## amorphous Ga-Zn oxide (Ga:Zn = 5:1), Ga atom (bonded to 4 O; 2.99 Å from the defect) at interstitial H (charge +1; as a hydroxyl; nearest metals Ga at 2.3 Å, Ga at 2.4 Å, Ga at 2.7 Å, Ga at 2.9 Å and Ga at 3.0 Å)
LAK on r2SCAN geometries results
remark: such values missed their lab check; a learned potential made the glass
⁷¹Ga quadrupolar coupling constant C_Q: -11.3 MHz

## amorphous Ga-Zn-O with Ga:Zn = 2:1, Ga atom (bonded to 5 O at 1.91 to 2.02 Å), sample 6, generated by quenching, no defect introduced
HSE06 on r2SCAN geometries results
remark: such values missed their lab check; a learned potential made the glass
⁷¹Ga quadrupolar coupling constant C_Q: 25.9 MHz